Computed values

| crystal | case | theory | remark | bond dissociation energy (BDE) at 0 K [eV] |
|---|---|---|---|---|
| gas-phase dissociation CuF(vtms) → CuF + SiMe3(vinyl) | vtms: vinyltrimethylsilane | PBE0-D3(BJ)//ωB97X-D3(BJ) | not checked against measurements | 2.06 |
| reaction TiOI2(g) → TiI2(g) + O(g) | - | r²SCAN-D4//ωB97X-D3(BJ) | not checked against measurements | 6.79 |
| reaction IrCl2Br(g) → IrCl2(g) + Br(g) | - | CCSD(T)//ωB97X-D3(BJ) | not checked against measurements | 1.97 |
| vapor-phase elimination of atomic O from SeO$_2$ to give SeO | - | PBE0-D3(BJ)//ωB97X-D3(BJ) | not checked against measurements | 3.89 |
| gas-phase dissociation Ga(dmae) → Ga + dmae | dmae: 2-dimethylaminoethoxo | PBE0-D3(BJ)//ωB97X-D3(BJ) | not checked against measurements | 4.20 |
| gas-phase dissociation Si(iPr)Cl3 → SiCl3 + iPr | - | r²SCAN-D4//ωB97X-D3(BJ) | not checked against measurements | 3.33 |
| gas-phase dissociation Ga(NEt2) → Ga + NEt2 | - | CCSD(T)//ωB97X-D3(BJ) | not checked against measurements | 3.17 |
| vapor-phase elimination of atomic H from AlH$_2$(OSiH$_3$) to give AlH(OSiH$_3$) | - | PBE0-D3(BJ)//ωB97X-D3(BJ) | not checked against measurements | 3.37 |
| gas-phase dissociation RuCp(CO) → Ru(CO) + Cp | - | PBE0-D3(BJ)//ωB97X-D3(BJ) | not checked against measurements | 3.48 |
| V(SH)$_3$ + SH dissociation channel of the isolated V(SH)$_4$ molecule | - | r²SCAN-D4//ωB97X-D3(BJ) | not checked against measurements | 2.88 |
| vapor-phase elimination of atomic Cl from CoClBr$_2$ to give CoBr$_2$ | - | ωB97M-V//ωB97X-D3(BJ) | not checked against measurements | 1.65 |
| gas-phase dissociation GeMe2(SiH3) → GeMe(SiH3) + CH3 | - | CCSD(T)//ωB97X-D3(BJ) | not checked against measurements | 2.25 |